Calculated properties

Compound  System  Theory  Remark  Result
Al(N(CH3)2)2(C5H5) adsorbed on the mixed Al–Co termination of CoAl(110)  -  optB88-vdW//rev-vdW-DF2  the same calculation in rev-vdW-DF2 missed its lab check; the program warned about an electronic state  formation energy referenced to the free CpAl(N(CH3)2)2 molecule -3.23 eV; ΔE_form (ref. Al(s), CH4(g), NH3(g), H2(g)) 5.69 eV
reaction 3 MoH2Cp2(g) + SiH4(g) → Mo3Si(s) + 6 CpH(g) + 2 H2(g)  -  rev-vdW-DF2  this method missed its lab check, putting depositions too far uphill  electronic reaction energy ΔE_r -0.81 eV; Gibbs free energy of reaction at 200 °C and 1 bar partial pressure of each gas -3.71 eV; Gibbs free energy of reaction at 300 °C and 1 bar partial pressure of each gas -4.34 eV; Gibbs free energy of reaction at 400 °C and 1 bar partial pressure of each gas -4.96 eV
the intermediate in the aqueous cleavage of the Ge-Si bond of GeH(SiH3)(OH)-SiH3 (a cluster model of SiGe) by HF  3 further explicit waters, etchant at 1 mol/L, associative path; at this point: adduct  B3LYP-D4/C-PCM  -  Ge(central)–Si(leaving) bond length 2.394 Å; internuclear separation R(Ge–F) of the new bond 1.898 Å; angle between the newly formed bond and the leaving-group bond 99 deg
gas-phase dissociative ionization e⁻ + SnMe3(OiPr) → SnMe3 + OiPr⁺ (rearranged) + 2 e⁻  -  r2SCAN-D4//ωB97X-D3(BJ)  not checked against measurements  thermochemical threshold at 0 K 9.03 eV
a-InGaZnO4 obtained at a quenching rate of 270 K ps⁻¹  Zn atom (bonded to 4 O at 1.92 to 2.15 Å), non-defective cell, melt-quench realization 5  LAK on r2SCAN geometries  such values missed their lab check; a learned potential made the glass  C_Q (e²qQ/h) of ⁶⁷Zn 14.0 MHz
reaction MoCp(NH)* → Mo(Cp)* + NH* on Mo/N-terminated β-Mo2N(001)  -  r2SCAN+rVV10//rev-vdW-DF2  this method puts whole depositions too far uphill  reaction energy for separately adsorbed reactants and products 0.65 eV
AlF/IrAl(110) with mixed Al/Ir termination  -  rev-vdW-DF2  -  ΔE_ZPE,ads 0.05 eV; net Bader charge of the adsorbate 1.13 e; work function shift on adsorption at 1 adsorbate per 1.02 nm² 0.37 eV; highest adsorbate normal-mode frequency (harmonic approximation) 837 cm^-1
Al(N(CH3)2)I2 adsorbed on Al/Sc-terminated Al3Sc(111)  -  optB88-vdW//rev-vdW-DF2  the same calculation in rev-vdW-DF2 missed its lab check on binding energies  adsorption Gibbs free energy ΔG_ads(T, p) at T = 200 °C and p = 10 Pa, harmonic approximation -1.04 eV; adsorption Gibbs free energy ΔG_ads(T, p) at T = 300 °C and p = 10 Pa, harmonic approximation -0.76 eV; adsorption Gibbs free energy ΔG_ads(T, p) at T = 400 °C and p = 10 Pa, harmonic approximation -0.48 eV